Calculated properties

formula; functional; remark; result
WSi2N4 on BiTeCl; r2SCAN+rVV10; unreliable, as it has next to no gap; interface dipole energy -0.066 eV
BaAu2O4(112) with a ZrSi2(010) overlayer; r2SCAN+rVV10; -; interface dipole potential -1.09 eV
Nd2O2Se(01-11) with a ZrSi2(010) overlayer; r2SCAN+rVV10; -; interface dipole potential 1.48 eV
MgAl2O4(110) with a ScPd3(110) overlayer; r2SCAN+rVV10; -; interface dipole potential 0.51 eV
SrAl4O7(001) with a MgAg(110) overlayer; r2SCAN+rVV10; -; interface dipole potential -0.36 eV
trigonal GeO2(10-11) with a NiAl(110) overlayer; r2SCAN+rVV10; -; interface dipole potential 0.20 eV
Ag2BaSnS4(100) with a Pd3S(001) overlayer; r2SCAN+rVV10; -; interface dipole potential 0.05 eV
Sc4C3(100) with a Sr3SnO(100) overlayer; r2SCAN+rVV10; -; interface dipole potential 0.10 eV
PtS(101) with a TaP(001) overlayer; r2SCAN+rVV10; -; interface dipole potential -0.64 eV
CaTa4O11(10-12) with a NiB(110) overlayer; r2SCAN+rVV10; -; interface dipole potential 0.24 eV
MnO2(100) with a TaN(11-20) [P-62m] overlayer; r2SCAN+rVV10; -; interface dipole potential -1.89 eV
AgAlS2(101) with a CuInS2(101) overlayer, coincidence cell 2; r2SCAN+rVV10; -; interface dipole energy -0.11 eV